Calculated properties

ωB97X-D3(BJ) predicts that gaseous NbO2Cl⁻ (doublet, anion of: chlorodioxoniobium) has a charge on the Nb atom from Hirshfeld population analysis (HPA) of 0.49 e, a per-atom O Hirshfeld charge of -0.55 e, a charge on the Cl atom from Hirshfeld population analysis (HPA) of -0.39 e, a Nb Hirshfeld spin population of 0.96, a Hirshfeld spin on each O of 0.01 and a Cl Hirshfeld spin population of 0.02.

ωB97X-D3(BJ) gives gaseous NbO⁺ (triplet, cation of: niobium monoxide) a charge on the Nb atom from Hirshfeld population analysis (HPA) of 1.27 e, a charge on the O atom from Hirshfeld population analysis (HPA) of -0.27 e, a Nb Hirshfeld spin population of 2.08 and an O Hirshfeld spin population of -0.08.

ωB97X-D3(BJ) gives gaseous Nb(NtBu)Br3⁻ (doublet, anion of: tribromo(tert-butylimido)niobium) a charge on the Nb atom from Hirshfeld population analysis (HPA) of 0.49 e, a total Hirshfeld charge of the NC(CH₃)₃ imido fragment of -0.38 e, a lowest Br Hirshfeld atomic charge of -0.38 e, a highest net charge on an individual bromine atom from Hirshfeld population analysis of -0.35 e, a Nb Hirshfeld spin population of 0.84 and a Hirshfeld spin on the t-butylimido ligand of -0.03.

ωB97X-D3(BJ) gives gaseous Nb(SH)5⁻ (doublet, anion of: pentakis(sulfanyl)niobium) a charge on the Nb atom from Hirshfeld population analysis (HPA) of 0.44 e, a least positive Hirshfeld charge on one sulfanyl ligand of -0.31 e, a most positive Hirshfeld charge on one sulfanyl ligand of -0.25 e, a Nb Hirshfeld spin population of 0.82, a lowest Hirshfeld spin population on one sulfanyl ligand of 0.00 and a highest Hirshfeld spin population on one sulfanyl ligand of 0.05.

ωB97X-D3(BJ) predicts that gaseous NbCl4(NCO)⁺ (doublet, cation of: tetrachloro(isocyanato)niobium) has a charge on the Nb atom from Hirshfeld population analysis (HPA) of 0.87 e, a lowest Cl Hirshfeld atomic charge of -0.02 e, a highest net charge on an individual chlorine atom from Hirshfeld population analysis of 0.07 e, a Hirshfeld charge on the isocyanato ligand of 0.04 e, a Nb Hirshfeld spin population of 0.01 and a minimum Cl atomic spin population (Hirshfeld) of 0.00.

ωB97X-D3(BJ) predicts that gaseous NbCl5(OH2) (name: aquapentachloroniobium) has a charge on the Nb atom from Hirshfeld population analysis (HPA) of 0.71 e, a lowest Cl Hirshfeld atomic charge of -0.23 e, a highest net charge on an individual chlorine atom from Hirshfeld population analysis of -0.10 e and a Hirshfeld charge on the aqua ligand of 0.19 e.

ωB97X-D3(BJ) predicts that gaseous NbBr3⁺ (doublet, cation of: niobium tribromide) has a charge on the Nb atom from Hirshfeld population analysis (HPA) of 0.78 e, a per-atom Br Hirshfeld charge of 0.07 e, a Nb Hirshfeld spin population of 0.99 and a Hirshfeld spin on each Br of 0.00.

ωB97X-D3(BJ) gives gaseous Nb(vinyl)Cl4⁺ (doublet, rearranged, cation of: tetrachloro(vinyl)niobium) a charge on the Nb atom from Hirshfeld population analysis (HPA) of 0.73 e, a lowest Cl Hirshfeld atomic charge of -0.07 e, a highest net charge on an individual chlorine atom from Hirshfeld population analysis of 0.20 e, a Nb Hirshfeld spin population of 0.58, a minimum Cl atomic spin population (Hirshfeld) of 0.04 and a max. Hirshfeld spin on any one Cl atom of 0.10.

ωB97X-D3(BJ) predicts that gaseous NbH4 (name: niobium tetrahydride) has a charge on the Nb atom from Hirshfeld population analysis (HPA) of 0.67 e, a per-atom H Hirshfeld charge of -0.17 e, a Nb Hirshfeld spin population of 0.95 and a Hirshfeld spin on each H of 0.01.

ωB97X-D3(BJ) gives gaseous NbI2 (name: niobium diiodide) a charge on the Nb atom from Hirshfeld population analysis (HPA) of 0.36 e, a per-atom I Hirshfeld charge of -0.18 e, a Nb Hirshfeld spin population of 2.94 and a Hirshfeld spin on each I of 0.03.

ωB97X-D3(BJ) predicts that gaseous Nb(NEt2)2⁺ (triplet, rearranged, cation of: bis(diethylamido)niobium) has a charge on the Nb atom from Hirshfeld population analysis (HPA) of 0.69 e and a Nb Hirshfeld spin population of 1.84.

ωB97X-D3(BJ) gives gaseous Nb(OH)2⁻ (triplet, anion of: dihydroxoniobium) a charge on the Nb atom from Hirshfeld population analysis (HPA) of -0.35 e, a Hirshfeld partial charge of each hydroxide ligand of -0.32 e, a Nb Hirshfeld spin population of 2.00 and a spin population on each coordinated hydroxide from Hirshfeld analysis of 0.00.

ωB97X-D3(BJ) gives gaseous NbCl3⁻ (quartet, anion of: niobium trichloride) a charge on the Nb atom from Hirshfeld population analysis (HPA) of 0.20 e, a per-atom Cl Hirshfeld charge of -0.40 e, a Nb Hirshfeld spin population of 2.71 and a Hirshfeld spin on each Cl of 0.10.

ωB97X-D3(BJ) predicts that gaseous Nb(OH)4 (name: tetrahydroxoniobium) has a charge on the Nb atom from Hirshfeld population analysis (HPA) of 0.88 e, a Hirshfeld partial charge of each hydroxide ligand of -0.22 e, a Nb Hirshfeld spin population of 0.83 and a spin population on each coordinated hydroxide from Hirshfeld analysis of 0.04.

ωB97X-D3(BJ) gives gaseous NbCl⁻ (sextet, anion of: niobium monochloride) (remark: a ground state's spin is unsure) a charge on the Nb atom from Hirshfeld population analysis (HPA) of -0.52 e, a charge on the Cl atom from Hirshfeld population analysis (HPA) of -0.48 e, a Nb Hirshfeld spin population of 4.89 and a Cl Hirshfeld spin population of 0.11.

ωB97X-D3(BJ) gives gaseous Nb(NEt2)3⁻ (quartet, anion of: tris(diethylamido)niobium) a charge on the Nb atom from Hirshfeld population analysis (HPA) of 0.41 e, a Hirshfeld charge on each diethylamido ligand of -0.47 e, a Nb Hirshfeld spin population of 2.41 and a Hirshfeld spin population on each diethylamido ligand of 0.20.

ωB97X-D3(BJ) gives gaseous Nb(NtBu)Br3⁺ (doublet, cation of: tribromo(tert-butylimido)niobium) a charge on the Nb atom from Hirshfeld population analysis (HPA) of 0.73 e, a total Hirshfeld charge of the NC(CH₃)₃ imido fragment of 0.26 e, a lowest Br Hirshfeld atomic charge of -0.02 e, a highest net charge on an individual bromine atom from Hirshfeld population analysis of 0.04 e, a Nb Hirshfeld spin population of 0.06 and a Hirshfeld spin on the t-butylimido ligand of 0.79.